DFT results

Formula	Space group	Method	Shear modulus [GPa]	Young's modulus [GPa]
magnesium cobalt nickel silicide (Mg2Co2NiSi)	Cmcm, no. 63	DFT-PBEsol	76	194
Ba-Mg-Al compound Ba6Mg19Al4	F-43m, no. 216	DFT-r2SCAN	23	54
Ba-Ag compound BaAg5	P6/mmm, no. 191	DFT-r2SCAN	16	44
Nb31WGe15B	Cm, no. 8	DFT-r2SCAN	102	261
actinium vanadium nitride (Ac3V2N6)	I4/mmm, no. 139	DFT-r2SCAN	75	193
Pt-Cu compound Pt2Cu	Pnma, no. 62	r²SCAN+rVV10	82	222
aluminum hafnium oxide (Al2Hf2O7)	Fd-3m, no. 227	DFT-PBEsol	138	348
lithium gallium carbide (Li3GaC3)	P-3m1, no. 164	r²SCAN+rVV10	49	116
Na2C2O4	P21/c	r²SCAN+rVV10	20	53
copper aluminum oxide (CuAl3O6)	R3, no. 146	DFT-r2SCAN	147	367
GaGeO2(AsO4)	C2, no. 5	r²SCAN+rVV10	17	43
Ba3Ge4S	I4/mcm, no. 140	DFT-r2SCAN	25	61
RbBaTa2Nb3O9	P4mm, no. 99	DFT-r2SCAN	121	303
Ca8(OH)14Te·H2O	P1, no. 1	r²SCAN+rVV10	14	36
Ru3Ge	C2/m	DFT (LDA)	141	365
potassium tantalum selenide (KTa6Se8)	P-3, no. 147	DFT-r2SCAN	54	135